Compound & Case & Functional & Remark & out-of-plane differential permittivity averaged over fields from −1 to +1 MV/cm & P$_{ind}$ normal to the film (E = 1 MV/cm) [μC/cm²] & Stored energy density at an out-of-plane field of 1 MV/cm [J/cm³] \\
\hline
perovskite modification of BaSnO$_{3}$ & (001) film at -2% biaxial strain, space group I4/mcm, pseudocubic axes a ≤ b, single domain at 0 K and fixed strain & DFT (PBEsol) & not checked against measurements & 22.0 & 1.86 & 0.94 \\